Simulation summary

[HSE06 on r2SCAN geometries] InGaZnO4 (amorphous, quench rate = 3 K/ps), In atom (neighbours O at 2.04, 2.09, 2.12, 2.17 and 2.22 Å; H at 2.45 Å; nearest metal Zn at 2.91 Å; 2.45 Å from the defect) at interstitial H (charge 0; as H on metal; nearest metals Zn at 1.7 Å, In at 2.4 Å, Ga at 2.5 Å, Ga at 2.6 Å and In at 3.0 Å) (remark: a learned potential made the glass; this method's Ga and In couplings were 30 to 70% too small in two measured radicals; the isotropic part lacks core polarization; this form is never the stable one in HSE06): isotropic hyperfine interaction with the indium-115 nucleus = -126 MHz, principal hyperfine parameter A_ii of ¹¹⁵In (smallest in magnitude) = -122 MHz, principal ¹¹⁵In hyperfine coupling constant of intermediate magnitude = -123 MHz, principal hyperfine parameter A_ii of ¹¹⁵In (largest in magnitude) = -132 MHz